First-principles data

* CoIr3Si2 [Pmc21], neutral Ir vacancy defect (next to 8 Ir and 5 Si), 24-atom simulation cell: GGA-PBEsol density of states within about 0.4 eV of the Fermi level 0.721 states/eV per atom, spin polarisation near the Fermi level -7.15 %, net spin moment of the cell 1.565 μB, largest spin moment on one atom 0.435 μB
* PdPt2 [I4/mmm], Ga substitutional on Pt, site fraction 1/18: HISS density of states within about 0.4 eV of the Fermi level 0.896 states/eV per atom
* ordered Zr0.5Ti0.5I2 [Cm], ultrathin sheet, layer count 2: r²SCAN+D3(BJ) (remark: doubtful) ionization energy 4.19 eV
* (100) AlB2PAs2 surface [Imm2], 3.5 Å thick film: GGA-PBEsol surface energy 0.88 J/m²
* Ge3O4, thin film exposing the (010) face, thickness of about 12 Å, with substitution of the outermost O by Se: HISS calculated band gap 0.00 eV
* Ba2Ag3In4Ga [P-4m2], neutral Ba vacancy, 30-atom cell, from the pure elements: GGA-PBEsol (remark: doubtful: it relaxed to a cell whose proportions differ from the given one's by over 8%) formation energy 3.22 eV
* Zn2ScBa [P4/mmm]: r²SCAN-L calculated band gap 0.00 eV
* Hf2TiS6 [P-31m], ultrathin sheet, layer count 2: r²SCAN+rVV10 ionization energy 6.52 eV